Formula  Symmetry  System  measured  Method  Remark  E_vac − E_CBM [eV]
InHBr  #12  (010) face, 13.1 Å thick film  -  GGA-PBEsol  -  3.27
CoTeI  #12  two-dimensional structure, 1-layer slab  -  TM  -  4.14
yttrium disulfide (YS2)  #12  (010) face, 6.4 Å thick film  -  HISS+SOC  -  2.51
RbSnCl3  P21/m  (100) surface, 22.0 Å film  -  vdW-DF3-opt2  -  2.79
ordered In0.25Ga0.75As0.25Sb0.75  #160  (11-20) face, 10.8 Å thick film  -  r2SCAN+D3(BJ)-ATM  -  4.04
SnS2  I-42d  (110) surface, 10.1 Å film  SnS2 (P-3m1): electron affinity 4.16 eV (single crystal, 300 K, slight surface contamination, possible band bending, XPS and IPES)  GGA-PBEsol  -  4.95
rhombohedral bismuth telluride  #166  two-dimensional structure, N = 2 layers  Bi2Te3 (R-3m): electron affinity 5.2 eV  rev-vdW-DF2  -  4.70
PbSn2SSe2  I4/mmm  (110) surface, 14.8 Å film  -  HSE  -  3.57
Pb3Sn2Se5  #71  (010) face, 9.1 Å thick film  -  GGA-PBEsol  -  3.82
CaHSBr  P63mc  (11-20) surface, 10.8 Å film  -  HSE  -  1.81
K2S2O5  P21/m  (010) surface, 12.3 Å film  -  GGA-PBEsol  -  2.60
perovskite LuGaO3  Pnma  (100) surface, 11.0 Å film  -  HSE12s+SOC  -  3.06
KZnSb  #187  (11-20) face, 9.0 Å thick film  -  HSE  -  2.52
HfSn2S6  -  two-dimensional structure  -  sX-LDA  -  6.02
Te2O3F2  #2  two-dimensional structure, N = 2 layers  -  LDA  -  4.00
ordered Cd0.2Zn0.8Se0.8Te0.2  #119  (100) face, 4.1 Å thick film  -  HSE  -  3.15
YHBrI  #186  two-dimensional structure, N = 3 layers  -  HSE06+D3  doubtful  2.32
Ga2TeSe  P63mc  sheet, 1 layer  -  HLE16  doubtful  5.23
GaSe2  -  sheet  -  GGA-PBEsol  -  3.90
Mo2S2SeTe  Cm  sheet, 1 layer  -  r2SCAN+D3(BJ)  doubtful  4.39
MgZn2O3  #20  (110) face, 8.6 Å thick film  -  HISS  -  3.87
Cs2SrZn2S4  #12  (010) face, 6.1 Å thick film  -  HSE  -  2.34
ordered In0.5Ga0.5Te  #140  (101) face, 13.0 Å thick film  -  r²SCAN  -  4.12
Pt2S3Se  -  Te substituting for S (site 1 of 3) in a sheet, 8.33% Te  -  r²SCAN  doubtful  4.36
Pb4O2SBr2  #12  two-dimensional structure, N = 2 layers  -  rVV10  -  3.94
Sr2ZnNAs  #11  (010) face, 4.0 Å thick film  -  N12-SX  -  1.66
CdHg2S3  #119  (100) face, 8.3 Å thick film  -  GGA-PBEsol  -  4.74
aluminum monoxycarbide (Al2CO)  #122  (110) face, 7.8 Å thick film  -  HSE  -  3.42
cryolite-type sodium hexafluoroscandate  -  (001) face, 8.1 Å thick film  -  LDA  -  1.17
NaLiZnO2  #12  (100) face, 10.5 Å thick film  -  r2SCAN+D3(BJ)  -  1.76
ordered K2.5Li0.5Sb  #166  (11-20) face, 11.9 Å thick film  -  HSE  -  2.24
FrSnTe3  P-1  (001) surface, 7.1 Å film  -  optB86b-vdW  -  3.35